| crystal | case | method | shortest Cl_ads–Cu_surf bond distance [Å] | shortest O_ads–Cu_surf bond distance [Å] | largest Δr(Cr–O) upon adsorption [Å] | largest Δr(Cr–Cl) upon adsorption [Å] |
|---|---|---|---|---|---|---|
| CrO2Cl2 adsorbed on bare Cu(111) | coverage 1.14 per nm², intact | r2SCAN+rVV10 | 2.54 | 1.98 | 0.256 | 0.194 |